Crystal  System  Theory  Remark  Result
CuAu-type In₀.₅Ga₀.₅As  Te atom occupying an As lattice site next to the In vacancy, In and Ga in alternate (001) planes (the real alloy is mostly random), charge -2, atom: In with 3 As at 2.62 to 2.63 Å and 1 Te at 2.81 Å, 2.8 Å from the defect  r²SCAN ΔSCF  such values missed their lab check, which had only other elements; one k-point can split like atoms by about 0.3 eV  In 3d core-level shift relative to the perfect crystal -0.27 eV; initial-state In 3d binding-energy shift with respect to the pristine crystal -0.25 eV; final-state relaxation contribution to the In 3d BE shift from the perfect-lattice value -0.02 eV
amorphous oxide of In and Zn in the atomic ratio 5:1  In atom (with a share of the trapped electrons; neighbours O at 2.15, 2.19, 2.25, 2.29 and 2.37 Å; nearest metal Zn at 2.88 Å; 2.88 Å from the defect) at interstitial H (charge -1; as a hydroxyl; nearest metals Zn at 2.5 Å, In at 2.7 Å, In at 2.9 Å, In at 2.9 Å and In at 3.1 Å)  HSE06 ΔSCF on r²SCAN geometries  not checked against measurements; a learned potential made the glass; it may ionize in a larger cell; metals trap two of the electrons, and in HSE06 such forms are almost never as stable as charge +1; includes a lasting rearrangement of the glass; without the cell's charged background, about 0.2 eV higher per unit of positive charge  ΔBE(In 3d) relative to the In mean in the defect-free film -0.78 eV
amorphous indium gallium zinc oxide with an atomic ratio of In:Ga:Zn = 2:1:1  In atom (with a share of the trapped electrons; neighbours O at 2.10, 2.13, 2.25 and 2.35 Å; nearest metal Ga at 2.65 Å; 1.73 Å from the defect) at an O vacancy with one H 2.6 Å away (charge -1; as H on metal; the missing O was bonded to 1 In, 1 Ga and 2 Zn; the metals nearest to the vacant site are Ga at 1.6 Å, In at 1.7 Å, Zn at 2.2 Å, Zn at 2.3 Å and Zn at 3.6 Å)  HSE06 ΔSCF on r²SCAN geometries  not checked against measurements; a learned potential made the glass; metals trap two of the electrons, and in HSE06 such forms are almost never as stable as charge +1; without the cell's charged background, about 0.2 eV higher per unit of positive charge  ΔBE(In 3d) relative to the In mean in the defect-free film -0.34 eV
amorphous indium gallium zinc oxide with an atomic ratio of In:Ga:Zn = 2:3:1  In atom (neighbours O at 2.04, 2.07, 2.11 and 2.21 Å; H at 1.85 Å; nearest metal Ga at 3.16 Å; 1.85 Å from the defect) at an O vacancy holding two H (charge 0; as two H on metals; the missing O was bonded to 1 In and 2 Ga; nearest metals Ga at 2.0 Å, In at 2.1 Å, Ga at 2.5 Å, In at 3.0 Å and Ga at 3.4 Å)  HSE06 ΔSCF on r²SCAN geometries  not checked against measurements; a learned potential made the glass  ΔBE(In 3d) relative to the In mean in the defect-free film -0.15 eV
amorphous indium gallium zinc oxide with an atomic ratio of In:Ga:Zn = 4:1:1  In atom (with a share of the trapped electrons; neighbours O at 2.05, 2.12 and 2.18 Å; nearest metal In at 2.81 Å; 3.8 Å from the defect) at interstitial H (charge -1; as a hydroxyl; nearest metals In at 2.6 Å, In at 2.6 Å, In at 2.7 Å, Ga at 3.1 Å and In at 3.1 Å)  HSE06 ΔSCF on r²SCAN geometries  not checked against measurements; a learned potential made the glass; metals trap two of the electrons, and in HSE06 such forms are almost never as stable as charge +1; includes a lasting rearrangement of the glass; without the cell's charged background, about 0.2 eV higher per unit of positive charge  ΔBE(In 3d) relative to the In mean in the defect-free film 0.06 eV
amorphous Al₂O₃ film on amorphous InGaZn₄O₇  In atom (bonded to 6 O at 2.12 to 2.47 Å; bonded to the added O; 0.5 Å into the amorphous InGaZn4O7 from the interface) at interstitial O (charge -2; 0.3 Å into the amorphous Al2O3 from the interface) in a stack  r²SCAN ΔSCF on HSE06 geometries  atoms' shifts narrowly missed their lab check; one small model of the interface; includes a wider rearrangement of the stack; atoms move off their sites  In 3d XPS peak shift toward higher binding energy from the average position inside the amorphous InGaZn₄O₇ before the defect is introduced 0.16 eV
non-crystalline In₂O₃  In atom (neighbours O at 2.14, 2.20, 2.20, 2.34 and 2.41 Å; H at 1.79 Å; nearest metal In at 3.18 Å; 1.79 Å from the defect) at an O vacancy holding two H (charge 0; as two H on metals; the missing O was bonded to 3 In; nearest metals In at 2.2 Å, In at 2.3 Å, In at 2.4 Å, In at 3.2 Å and In at 3.2 Å)  LAK ΔSCF on r²SCAN geometries  not checked against measurements; a learned potential made the glass  ΔBE(In 3d) relative to the In mean in the defect-free film 0.09 eV
amorphous indium gallium zinc oxide with an atomic ratio of In:Ga:Zn = 3:1:2  In atom (with a share of the trapped electrons; neighbours O at 2.10, 2.14, 2.21 and 2.22 Å; nearest metal Zn at 3.10 Å; 1.92 Å from the defect) at an O vacancy (charge 0; the missing O was bonded to 3 In; nearest metals In at 1.9 Å, In at 1.9 Å, In at 2.3 Å, Zn at 3.5 Å and Zn at 3.5 Å)  r²SCAN ΔSCF  not checked against measurements; a learned potential made the glass  ΔBE(In 3d) relative to the In mean in the defect-free film -0.33 eV
amorphous oxide of In and Zn in the atomic ratio 1:3  In atom (neighbours O at 2.07, 2.22, 2.27, 2.27 and 2.37 Å; H at 1.73 Å; nearest metal Zn at 2.90 Å; 1.73 Å from the defect) at an O vacancy with one H 3.4 Å away (charge -1; as H on metal; the missing O was bonded to 3 In and 1 Zn; the metals nearest to the vacant site are In at 1.7 Å, Zn at 2.0 Å, Zn at 2.2 Å, Zn at 2.7 Å and Zn at 3.0 Å)  LAK ΔSCF on r²SCAN geometries  not checked against measurements; a learned potential made the glass; it may ionize in a larger cell; metals trap two of the electrons, and in HSE06 such forms are almost never as stable as charge +1; without the cell's charged background, about 0.2 eV higher per unit of positive charge  ΔBE(In 3d) relative to the In mean in the defect-free film -0.24 eV
amorphous In-Zn oxide (In:Zn = 2:1)  In atom (neighbours O at 2.07, 2.11, 2.21 and 2.24 Å; H at 1.75 Å; nearest metal Zn at 3.25 Å; 1.75 Å from the defect) at an O vacancy holding two H (charge 0; as two H on metals; the missing O was bonded to 4 In; nearest metals In at 2.1 Å, In at 2.3 Å, In at 2.4 Å, In at 2.8 Å and Zn at 3.7 Å)  r²SCAN ΔSCF  not checked against measurements; a learned potential made the glass  ΔBE(In 3d) relative to the In mean in the defect-free film 0.06 eV
amorphous indium gallium zinc oxide with an atomic ratio of In:Ga:Zn = 3:1:1  In atom (neighbours O at 2.10, 2.17, 2.18, 2.18 and 2.26 Å; nearest metal In at 3.27 Å), quenched, defect-free, sample ID 8  LAK ΔSCF on r²SCAN geometries  not checked against measurements; a learned potential made the glass  ΔBE(In 3d) relative to the In mean in the defect-free film 0.45 eV
amorphous In-Ga-Zn oxide (In:Ga:Zn = 1:3:2)  In atom (neighbours O at 2.09, 2.09, 2.14, 2.18 and 2.21 Å; nearest metal Ga at 3.25 Å; 2.48 Å from the defect) at interstitial H (charge +1; as a hydroxyl; nearest metals Zn at 2.4 Å, In at 2.5 Å, Zn at 2.6 Å, Ga at 2.8 Å and Zn at 3.5 Å)  r²SCAN ΔSCF  not checked against measurements; a learned potential made the glass; without the cell's charged background, about 0.2 eV higher per unit of positive charge  ΔBE(In 3d) relative to the In mean in the defect-free film 0.38 eV
InGaZnO₄ (amorphous, low density, 5.53 g/cm³)  In atom (with a share of the trapped electrons; neighbours O at 2.11, 2.17, 2.21 and 2.54 Å; nearest metal Zn at 2.73 Å; 1.75 Å from the defect) at an O vacancy with one H 3.2 Å away (charge -1; as H on metal; the missing O was bonded to 3 In and 1 Ga; the metals nearest to the vacant site are Zn at 1.4 Å, In at 1.8 Å, In at 2.3 Å, Ga at 3.0 Å and Ga at 3.5 Å)  LAK ΔSCF on r²SCAN geometries  not checked against measurements; a learned potential made the glass; metals trap two of the electrons, and in HSE06 such forms are almost never as stable as charge +1; includes a lasting rearrangement of the glass; without the cell's charged background, about 0.2 eV higher per unit of positive charge  ΔBE(In 3d) relative to the In mean in the defect-free film -0.20 eV
amorphous In-Ga-Zn oxide (In:Ga:Zn = 1:1:4)  In atom (neighbours O at 2.03, 2.15, 2.19 and 2.25 Å; H at 1.78 Å; nearest metal Zn at 3.00 Å; 1.78 Å from the defect) at an O vacancy holding two H (charge 0; as two H on metals; the missing O was bonded to 1 In, 1 Ga and 2 Zn; nearest metals Ga at 1.8 Å, Zn at 2.1 Å, In at 2.4 Å, Zn at 2.6 Å and Ga at 3.3 Å)  r²SCAN ΔSCF  not checked against measurements; a learned potential made the glass  ΔBE(In 3d) relative to the In mean in the defect-free film 0.13 eV
amorphous indium gallium zinc oxide with an atomic ratio of In:Ga:Zn = 2:1:2  In atom (neighbours O at 2.03, 2.07, 2.08 and 2.13 Å; nearest metal In at 3.08 Å; 2.61 Å from the defect) at an O vacancy (charge +2; the missing O was bonded to 1 In and 3 Zn; nearest metals Zn at 1.9 Å, Zn at 2.4 Å, Zn at 2.4 Å, In at 2.6 Å and Zn at 3.1 Å)  LAK ΔSCF on r²SCAN geometries  not checked against measurements; a learned potential made the glass; without the cell's charged background, about 0.2 eV higher per unit of positive charge  ΔBE(In 3d) relative to the In mean in the defect-free film 1.03 eV
amorphous Al2O3 on amorphous InGaZnO4  In atom (bonded to 5 O at 2.08 to 2.26 Å; 5.6 Å from the defect's centre; 1.1 Å into the amorphous InGaZnO4 from the interface) at an O vacancy with added H (charge +3; 0.4 Å into the amorphous InGaZnO4 from the interface) in a stack  r²SCAN ΔSCF on HSE06 geometries  atoms' shifts narrowly missed their lab check; one small model of the interface; includes a wider rearrangement of the stack; an unsure alignment; atoms move off their sites; the passivant doesn't stay bonded at the defect  In 3d XPS peak shift toward higher binding energy from the average position inside the amorphous InGaZnO₄ before the defect is introduced 0.62 eV